Computed values

compound  case  method  remark  Cu 2p3/2 binding energy (referenced to the Fermi level, calibrated to one measured line) [eV]  XPS chemical shift of Cu 2p3/2 from the substrate component [eV]
bare Cu(111) slab  surface Cu atom (bonded to 9 Cu, and to Mo of the adsorbate; 0.1 Å below the adsorbate-free surface's top heavy atom; Cu-Cu 2.42 to 2.58 Å, Cu-adsorbate Mo 2.39 Å) beside the adsorbed product of the step MoO2Cl2 → MoOCl2* + O*, coverage 1.14 per nm²  PBEsol ΔSCF on r2SCAN+rVV10 geometries  its lab check passed, but had no case like this; not fully relaxed in its magnetic state; the product may have lower forms  933.00  0.19